DFT results

formula & symmetry & case & method & remark & result \\
\hline
Au2Ag2Sn3 & Amm2 & on the lattice of Ni2Ag2Sn3 & HSE06 & - & DOS near E_F (about ±0.2 eV) 0.272 states/eV per atom \\
LaMn2 & Fd-3m & - & LDA & not the ground state & DOS near E_F (about ±0.2 eV) 1.393 states/eV per atom; DOS spin polarization near E_F 10.21 %; max. atomic spin moment m_s 1.442 μ_B \\
LiNi5 & R32 & - & MS0 & - & DOS near E_F (about ±0.2 eV) 0.634 states/eV per atom; DOS spin polarization near E_F -52.85 %; max. atomic spin moment m_s 0.798 μ_B \\
La2Mg6SiGe & Amm2 & - & r²SCAN+SOC & - & DOS near E_F (about ±0.2 eV) 0.429 states/eV per atom \\
WV4C5 & P3m1 & - & AM05 & - & DOS near E_F (about ±0.2 eV) 0.609 states/eV per atom \\
Sc3HfCd4 & P4/mmm & on the lattice of Sc3HfZn4 & optPBE-vdW & - & DOS near E_F (about ±0.2 eV) 1.082 states/eV per atom \\
In₃BN₂P₂ & P3m1 & -3.6% biaxial strain in the (0001) plane, other dimensions held & PBEsol & - & DOS near E_F (about ±0.2 eV) 0.141 states/eV per atom; strain energy 33.09 meV per atom; mean biaxial stress (tension positive) -9.182 GPa \\
LuNi₂ Laves phase & Fd3̄m & - & r2SCAN & - & DOS near E_F (about ±0.2 eV) 0.583 states/eV per atom \\
ScTlTe3 & Cmc21 & - & r²SCAN+rVV10 & - & DOS near E_F (about ±0.2 eV) 0.068 states/eV per atom \\
CaAu₂Sn₇ & I4/mmm & - & MS-B86bl & - & DOS near E_F (about ±0.2 eV) 0.443 states/eV per atom \\
CsNaBi₃ & Fmmm & - & MVS & - & DOS near E_F (about ±0.2 eV) 0.246 states/eV per atom \\
NiSi & Pmmn & - & r2SCAN & - & DOS near E_F (about ±0.2 eV) 0.258 states/eV per atom; average v_F 6.173 10⁵ m/s \\
Ta2Se3 & P21/m & +0.5% uniaxial strain along [100] & PBEsol & - & DOS near E_F (about ±0.2 eV) 0.376 states/eV per atom; strain energy 0.160 meV per atom; axial stress under uniaxial loading (tensile positive) 0.580 GPa \\
MnPt₆Ni & P4/mmm & - & HSE06 & - & DOS near E_F (about ±0.2 eV) 0.563 states/eV per atom; DOS spin polarization near E_F 4.68 %; max. atomic spin moment m_s 4.291 μ_B \\
HfMnCoRh & F-43m & - & r2SCAN & - & DOS near E_F (about ±0.2 eV) 0.316 states/eV per atom; average v_F 4.745 10⁵ m/s; DOS spin polarization near E_F 67.51 %; Voigt–Reuss–Hill shear modulus 68.90 GPa; Young's modulus (Voigt–Reuss–Hill average) 182.4 GPa; elastic stiffness constant C11 229.1 GPa \\
Sb₂AsTe & R3̄m & - & LDA & doubtful & DOS near E_F (about ±0.2 eV) 0.623 states/eV per atom; average v_F 10.29 10⁵ m/s \\